Q: What does rev-vdW-DF2 give for the band of the Mo-C stretch of C bonded to Mo and O (the higher in wavenumber of 2 such; one mode per cell) at the reacting site after the step Mo(CO)6 → Mo(CO)5* + CO on β-Si3N4(0001) with 6.0 NH2 and 6.0 NH per nm² (1.5 nm² cell) (remark: such values missed their lab check in r2SCAN+rVV10; the product may have lower forms)?
A: The harmonic wavenumber is 469 cm-1.

Task: estimate the r²SCAN result for a Si vacancy paired with the H interstitial in zincblende SiGe (an ordered alloy, charge +1, C3v symmetry, local vibrational mode: the highest of 2, mainly a stretch of Ge-H) (remark: a nearby empty level may soften the modes too much; the cell may be too small).
Answer: harmonic wavenumber 1987 cm-1, harmonic wavenumber (64-site cell, one k-point) 2027 cm-1 and harmonic wavenumber (D in place of the defect's H) 1414 cm-1